compound  symmetry  case  method  remark  result
BaTiAs₂O₈  P3̄  -  DFT (r2SCAN)  -  volume per atom 14.4 Å³/atom
TiVMoPt  F4̄3m  -  SG4  without LO-TO splitting  highest-frequency Γ mode without LO–TO splitting 254 cm⁻¹
Mg₂LaAs₂  P3̄m1  -  hybrid DFT (HSE06)  -  bulk modulus B 66 GPa
CaMgO₂  P4/nmm  -  DD-PBE0  -  calculated minimum direct energy gap 5.827 eV
PrIrPt  Imma  -1% uniaxial strain along [100]  DFT-LDA  -  magnetic moment 0.66 μB/atom
Sc₃In₂GaN₆  P2/m  -  DFT (PBEsol)  -  bulk modulus B 198 GPa
Ba₃Sr₃O₂S₄  Cm  -  DFT (PBEsol)  -  volume per atom 25.5 Å³/atom
FeGeF₆  R3̄  -  PET-OMat-S (machine-learned potential)  -  lowest q = 0 optical phonon frequency ν_opt (minus sign if imaginary) 93.05 cm⁻¹
CuRh₂Zn  I4̄m2  on the lattice of IrRh2Zn  DFT (PBEsol)  -  magnetic moment 0.13 μB/atom
ZrPtSi₂  R3̄m  -  DFT-LDA  without LO-TO splitting  highest-frequency Γ mode without LO–TO splitting 353 cm⁻¹
TiSnTe  P4/nmm  -  DFT (PBEsol)  -  enthalpy of formation -0.48 eV atom⁻¹
Sr₅MgO₆  C2/m  -  DFT-LDA  -  volume per atom 15.2 Å³/atom